First-principles data

When a Ga atom (bonded to 4 O; 2.98 Å from the defect) at interstitial H (charge +1; as a hydroxyl; nearest metals In at 2.5 Å, Zn at 2.5 Å, Zn at 2.7 Å, Zn at 2.7 Å and In at 2.7 Å) in a-InGaZnO4 (cooling rate 270 K/ps) is calculated with DFT (r2SCAN) (remark: not checked against measurements; a learned potential made the glass; without the cell's charged background, about 0.2 eV higher per unit of positive charge; with the core hole its sign may differ), the initial-state Ga 1s core-level binding energy shift relative to the Ga average in the defect-free film is -0.16 eV and the initial-state Ga 1s core-level binding energy shift relative to the same atom in the defect-free structure is 0.11 eV.
We ran DFT (r2SCAN) on a Ga atom (bonded to 4 O; 3.48 Å from the defect) at interstitial H (charge -1; as H on metal; nearest metals Zn at 1.5 Å, Ga at 2.1 Å, In at 3.3 Å, Zn at 3.4 Å and Ga at 3.5 Å) in amorphous oxide with a metal composition of In:Ga:Zn = 1:2:1 (remark: not checked against measurements; a learned potential made the glass; usually not the lowest form at this charge; includes a lasting rearrangement of the glass; without the cell's charged background, about 0.2 eV higher per unit of positive charge; with the core hole its sign may differ) and found that its initial-state Ga 1s core-level binding energy shift relative to the Ga average in the defect-free film is 0.46 eV and its initial-state Ga 1s core-level binding energy shift relative to the same atom in the defect-free structure is 0.23 eV.